crystal, space group, system, method, remark, on-site force constant of Ni along the softest direction [eV/Å²], on-site IFC of Ni (intermediate axis) [eV/Å²], on-site force constant of Ni along the stiffest direction [eV/Å²]
zinc-blende InP, "F4̄3m, #216", "Ni atom occupying an In lattice site (Ni_In), charge -1, 2 unpaired electrons", PBEsol, "its small supercell probably lowers the symmetry; from a small supercell, whose images affect the defect strongly; sensitive to a small gap between the defect's levels", 7.9, 8.0, 9.5